Calculated properties

orthorhombic Fe4Pd (space group Fmmm) / r²SCAN / computed band gap 0.00 eV
Cd8Ga7SbP8S8 (space group P1) / DD-r2SCANH with spin-orbit coupling / computed band gap 1.48 eV
β-dinickel diphosphate / r2SCAN+U / computed least direct gap 4.11 eV
rhombohedral Nb6Ni6Zn (space group R-3m) / r²SCAN / shear modulus 95 GPa / Young's modulus 247 GPa
ScZr2Ni (space group Cmcm) / the RPA on formation and cohesion (on r2SCAN's orbitals) (remark: from hcp Zr) / formation energy by the RPA -0.21 eV per atom
chalcopyrite cadmium silicon diarsenide / r²SCAN / computed band gap 1.07 eV [expt.: band gap = 1.55 eV (chalcopyrite)]
C49 HfSi2 (space group Cmcm), (001) surface / PBEsol / surface energy 1.68 J/m2
zinc-blende boron monoarsenide, (1 1 0) surface plane / r2SCAN+rVV10 / semilocal electron affinity 3.88 eV / semilocal ionisation energy 5.22 eV